Compound  Symmetry  Method  Log moment slope with log volume  Hydrostatic bulk modulus [GPa]
Tl2Ru2O7  Fd-3m  r2SCAN meta-GGA  0.43  172
La2Y2CBi2  I4/mmm  r2SCAN+rVV10  3.05  65.5
FeNiP  P4/nmm  r2SCAN meta-GGA  3.16  159
FePd  P4/nmm  r2SCAN meta-GGA  0.36  170
LaMnSb2  P4/nmm  r2SCAN+rVV10  0.24  65.7
Ni5Pt  C2/m  r2SCAN meta-GGA  0.73  203
HfCr2Pt9  P4/mmm  r2SCAN meta-GGA  0.80  239
NiIrGa  P3m1  r2SCAN meta-GGA  1.54  232
GdAu  Cmcm  r2SCAN meta-GGA  0.04  83.8
Sc6ZnAl3  P2_1/m  r2SCAN meta-GGA  -0.32  74.4
FeCo4Ga3  P4/mmm  r2SCAN meta-GGA  0.91  186
Ag7BiF12  R-3  r2SCAN meta-GGA  -0.01  35.5
GdCo2In  Pmma  r2SCAN meta-GGA  0.24  91.6
WFeIr6  P4/mmm  r2SCAN meta-GGA  0.48  340
Sc4CoAu3  P4/mmm  r2SCAN meta-GGA  1.21  112
La2RhAl4Ge2  I4/mmm  r2SCAN meta-GGA  -0.93  84.9
Mg2MnTaN4  P2/m  r2SCAN meta-GGA  0.83  184
ZrFeCoP2  I-4m2  r2SCAN meta-GGA  2.53  190
Ta2VPt3  Pmma  r2SCAN meta-GGA  2.05  245
TiTaMoCo  F-43m  r2SCAN meta-GGA  2.71  197
Fe2IrZn  P4/mmm  r2SCAN meta-GGA  0.50  194
LaYRu4  R3m  r2SCAN meta-GGA  6.93  145
Zr3CoRu2  P4/mmm  r2SCAN meta-GGA  1.69  168
MnCo5  Cmmm  r2SCAN meta-GGA  0.44  187